DFT results

formula	method	remark	thermodynamic threshold energy at 0 K [eV]
gas-phase dissociative ionization e⁻ + AlMe(NiPr2) → AlMe⁺ + NiPr2 + 2 e⁻	PBE0-D3(BJ)//ωB97X-D3(BJ)	not checked against measurements	9.99
gas-phase dissociative ionization e⁻ + SiHMe2 → SiMe2⁺ + H + 2 e⁻	r2SCAN-D4//ωB97X-D3(BJ)	not checked against measurements	10.52
gas-phase dissociative electron attachment e⁻ + ZrCl3(SMe) → ZrCl2(SMe) + Cl⁻	ωB97M-V//ωB97X-D3(BJ)	not checked against measurements	1.38
gas-phase dissociative electron attachment e⁻ + Mg(NH2)(OtBu) → Mg(NH2) + OtBu⁻	ωB97M-V//ωB97X-D3(BJ)	not checked against measurements	2.46
gas-phase dissociative ionization e⁻ + Mo(NtBu)(NH2) → Mo(NtBu) + NH2⁺ + 2 e⁻	B2GP-PLYP-D3(BJ)//ωB97X-D3(BJ)	not checked against measurements; a ground state's spin is unsure; spin-contaminated	15.14
gas-phase electron–OsOF collision process yielding the OsO⁺ fragment ion, a neutral F atom and 2 free electrons	B2GP-PLYP-D3(BJ)//ωB97X-D3(BJ)	not checked against measurements; a ground state's spin is unsure	14.34
polar dissociation of an isolated Zr(OH)3 molecule to Zr(OH)2⁺ and OH⁻ by electron impact	r2SCAN-D4//ωB97X-D3(BJ)	not checked against measurements	10.08
process e⁻ + CoF(OH) → CoF⁻ + OH (DEA, gas phase)	PBE0-D3(BJ)//ωB97X-D3(BJ)	not checked against measurements	2.71
gas-phase ion-pair formation e⁻ + HfEtCl2 → HfCl2⁻ + C2H5⁺ + e⁻	ωB97M-V//ωB97X-D3(BJ)	not checked against measurements	9.53
gas-phase electron-impact dissociative ionization BBr3(CO) + e⁻ → Br⁺ + BBr2(CO) + 2e⁻	PBE0-D3(BJ)//ωB97X-D3(BJ)	not checked against measurements	14.38
the gas-phase dissociative electron attachment e⁻ + P(vinyl)2 → P(vinyl) + C2H3⁻	PBE0-D3(BJ)//ωB97X-D3(BJ)	not checked against measurements	2.75
electron-induced heterolytic cleavage NHF → NF⁺ + H⁻ in the gas phase	r2SCAN-D4//ωB97X-D3(BJ)	not checked against measurements	14.84
gas-phase ion-pair formation e⁻ + GaMePh → GaMe⁺ + Ph⁻ + e⁻	r2SCAN-D4//ωB97X-D3(BJ)	not checked against measurements	8.72
gas-phase ion-pair formation e⁻ + GeH2(SMe2) → GeH(SMe2)⁺ + H⁻ + e⁻	PBE0-D3(BJ)//ωB97X-D3(BJ)	not checked against measurements	8.53
gas-phase dissociative ionization e⁻ + BEt2Cl → BEt2 + Cl⁺ + 2 e⁻	PBE0-D3(BJ)//ωB97X-D3(BJ)	not checked against measurements	18.26
gas-phase dissociative ionization e⁻ + Mo(EtCp)(CO)2 → Mo(EtCp)(CO)⁺ + CO + 2 e⁻	B2GP-PLYP-D3(BJ)//ωB97X-D3(BJ)	not checked against measurements	8.50